## CdZnO2(11-20) in P3m1, no. 156, 10.1-Å-thick slab
PBEsol results
E_surf: 0.72 J/m^2